First-principles data

## Mg1 O8 Pb1 Pt6 (Pm3̄, No. 200)
DFT (PBE) results
V/N: 12.5 A^3/atom

## Al1 Cu1 Ti2 (P4/mmm, No. 123)
SevenNet-0 (machine-learned potential) results
V/N: 15.2 A^3/atom